DFT results

* aqueous [Ti(C10H12N2O8)(H2O)], pentagonal bipyramidal, singlet, ligand bound by 2 amine N and 4 carboxyl O; ligand, in any protonation state: ethylenediaminetetraacetate: B3LYP-D4/C-PCM with 12 explicit outer waters mean length of the Ti–O bonds to the ligand's carboxyl donors 1.970 Å, Ti–N(ligand amine) distance (mean) 2.354 Å, average Ti–OH₂ bond length 2.010 Å, total number of HBs donated to the outer solvating waters 2, hydrogen-bond number N_HB (donor: outer waters, acceptor: solute) 6
* aqueous [Ti(C2H4NO2)2(OH)2], octahedral, singlet, ligand bound by 2 amine N and 2 carboxyl O; ligand, in any protonation state: glycinate: B3LYP-D4/C-PCM with 12 explicit outer waters mean length of the Ti–O bonds to the ligand's carboxyl donors 2.006 Å, Ti–N(ligand amine) distance (mean) 2.239 Å, mean Ti–O(hydroxo) distance 1.812 Å, total number of HBs donated to the outer solvating waters 4, hydrogen-bond number N_HB (donor: outer waters, acceptor: solute) 4